First-principles data

free-standing wurtzite (P6_3mc) GaN(11$\bar{2}$0) slab with 11 cation layers, without adsorbed species / r2SCAN+rVV10 (remark: not checked against measurements) / mean bond length of N bound to 3 cations (at the surface) 1.87 Å / mean Bader charge of N bound to 3 cations (at the surface) -1.53 e
free-standing wurtzite (P6_3mc) AlN(0001) slab with 7 cation layers, without adsorbed species / r2SCAN+rVV10 (remark: not checked against measurements; it may have no barrier to the lower form; only metastable) / mean bond length of N bound to 3 cations (at the polarization's negative face) 1.82 Å / mean Bader charge of N bound to 3 cations (at the polarization's negative face) -2.05 e